Calculated properties

We ran EAM (force field) on NiAgCu5 (space group R3m) and found that its bulk modulus is 121 GPa. When the Ti_Ga defect in InGaAsSb (space group P3m1) (1 in every 9 substituted) is calculated with r²SCANh, the computed maximum bandgap in the neighbourhood of the Fermi energy is 0.601 eV, the total spin moment per cell is 1 Bohr magnetons and the maximum atom-resolved spin moment is 0.044 Bohr magnetons. When Na substituting for Ti in CaTi2O4 (space group Cmcm) (25% Na) is calculated with hybrid DFT (HSE06), the average DOS within approximately ±0.4 eV of the Fermi level is 0.034 states/eV per atom. When the (110) surface of Nb2CN (space group Cmc21) (4.1 Å film) is calculated with DFT-PBEsol, the E_surf is 2.7 J m-2.